* CeTi2O6 (cerium titanium oxide) (P-31m), neutral V_Ti, 27 atoms/cell: PBEsol net spin magnetisation per cell 4 μ_B, highest spin magnetic moment among all atomic sites 0.604 μ_B
* Y2TaNbO8 (yttrium tantalum niobium oxide) (P1), N_O (site 3 of 8), 1 in every 24 substituted: PBEsol (remark: doubtful: it relaxed to a cell whose proportions differ from the given one's by over 8%) net spin magnetisation per cell 1 μ_B, highest spin magnetic moment among all atomic sites 0.570 μ_B
* zinc-blende InP (F-43m), Ti substituting for In, 1 in 16: r2SCAN net spin magnetisation per cell 1 μ_B, highest spin magnetic moment among all atomic sites 0.777 μ_B
* Y2ZrO5 (yttrium zirconium oxide) (C2/c), Cl_O (site 3 of 3), 1 in every 20 substituted: TASK net spin magnetisation per cell 1 μ_B, highest spin magnetic moment among all atomic sites 0.324 μ_B
* GeS2 (germanium disulfide) (Fdd2), C_S (site 1 of 3), 1 in every 24 substituted: PBEsol net spin magnetisation per cell 2 μ_B, highest spin magnetic moment among all atomic sites 1.021 μ_B
* stannite Ag2CdGeSe4 (I-42m), Ni substituting for Ag, 1 in 10: PBEsol net spin magnetisation per cell 1.074 μ_B, highest spin magnetic moment among all atomic sites 0.647 μ_B
* Rb2Co2NiS4 (Fmmm), Pd substituting for Ni, 1 in 4: r2SCAN net spin magnetisation per cell 8 μ_B, highest spin magnetic moment among all atomic sites 1.023 μ_B
* elpasolite cesium sodium yttrium chloride, neutral V_Cs, 30 atoms/cell: PBEsol (remark: doubtful) net spin magnetisation per cell 0.342 μ_B, highest spin magnetic moment among all atomic sites 0.034 μ_B
* B2 ScCo, Al_Co, 1 in every 16 substituted: r2SCAN+rVV10 (remark: doubtful) net spin magnetisation per cell 5.987 μ_B
* La3ScO6 (lanthanum scandium oxide) (Cmc21), N_O (site 1 of 4), 1 in every 24 substituted: PBEsol net spin magnetisation per cell 1 μ_B, highest spin magnetic moment among all atomic sites 0.621 μ_B
* EuMoO4Cl (C2/m), neutral V_O (site 3 of 3), 28 atoms/cell: r2SCAN net spin magnetisation per cell 26 μ_B, highest spin magnetic moment among all atomic sites 6.401 μ_B
* GaAlBAs3 (Cm), neutral B_i, 36 atoms/cell: AM05 (remark: doubtful) net spin magnetisation per cell 0.254 μ_B, highest spin magnetic moment among all atomic sites 0.020 μ_B
* CsHPtF6 (C2), Fe_Pt, 1 in every 4 substituted: r2SCAN net spin magnetisation per cell 4 μ_B, highest spin magnetic moment among all atomic sites 3.178 μ_B
* demicheleite-(Cl) (bismuth sulfochloride), Sb_S, 12.5% Sb-doped: rev-vdW-DF2 (remark: doubtful: it relaxed to a cell whose proportions differ from the given one's by over 8%) net spin magnetisation per cell 0.998 μ_B, highest spin magnetic moment among all atomic sites 0.168 μ_B
* GaAl3N4 (gallium aluminum nitride) (P-4m2), neutral V_N (next to 2 Al and 2 Ga), 32 atoms/cell: r2SCAN (remark: doubtful) net spin magnetisation per cell 0.500 μ_B, highest spin magnetic moment among all atomic sites 0.019 μ_B
* In7GaTe3Se5 (P3m1), As_Se (site 2 of 5), 1 in every 15 substituted: M08-SO (remark: doubtful) net spin magnetisation per cell 0.500 μ_B, highest spin magnetic moment among all atomic sites 0.151 μ_B